Simulation summary

ZnInGaO$_{4}$ in R3m, Ta incorporated on the Ga sublattice, ordered approximant, 1e20 defects/cc, each with charge +2, excl. free-carrier scattering, directional avg.; r²SCAN + T-matrix and Boltzmann transport (remark: this method missed its lab check on dopants that give free carriers; the defect's scattering is probably a little low; the real, disordered material conducts heat much less well); k$_{L}$ (T = 200 K): 31.5 W/(m·K); k$_{L}$ (T = 400 K): 14.7 W/(m·K); k$_{L}$ (T = 600 K): 9.72 W/(m·K)